Calculated properties

We ran LAK on CrMoC (Ima2) (remark: doubtful: it includes the strain energy of another functional's geometry) and found that its formation energy referenced to the I4/mcm phases of Cr2C and Mo2C is 67.15 meV/atom.